DFT results

## Al2Ni2Co(10-11) surface in R-3m, 9.1 Å thick layer
DFT (r2SCAN) results
average DOS within approximately ±0.2 eV of the Fermi level: 0.683 states/eV per atom
electron spin polarization in an energy window around E_F: -34.96 %
largest on-site spin moment: 1.307 μ_B